Simulation summary

When the protactinium americium oxide Pa4AmO10 (space group R-3m) is calculated with r2SCAN, the Fermi-level density of states g(EF) in the presence of SOC is 0.78 per eV per atom.
We ran r2SCAN on Hf5Mn4Ir (space group P4/mmm) and found that its Fermi-level density of states g(EF) in the presence of SOC is 0.73 per eV per atom and its binding energy per atom relative to free atoms (SOC included) is 5.19 eV/atom.
When Rb2Au2Pb (space group C2/c) is calculated with r2SCAN, the Fermi-level density of states g(EF) in the presence of SOC is 0.25 per eV per atom.
When the praseodymium platinum boride PrPt4B (space group P6/mmm) is calculated with r2SCAN, the Fermi-level density of states g(EF) in the presence of SOC is 0.31 per eV per atom.
We ran r2SCAN on L12 Ni3Sn (space group Pm-3m) and found that its Fermi-level density of states g(EF) in the presence of SOC is 0.57 per eV per atom.
When Hf3NbRu2 (space group P4/mmm) is calculated with r2SCAN, the Fermi-level density of states g(EF) in the presence of SOC is 0.63 per eV per atom and the binding energy per atom relative to free atoms (SOC included) is 6.65 eV/atom.
When Y3RhIr2Al2Sn (space group Amm2) is calculated with r2SCAN, the Fermi-level density of states g(EF) in the presence of SOC is 0.59 per eV per atom.
When V12WAl3 intermetallic (space group Pmmm) is calculated with r2SCAN, the Fermi-level density of states g(EF) in the presence of SOC is 1.20 per eV per atom and the binding energy per atom relative to free atoms (SOC included) is 4.76 eV/atom.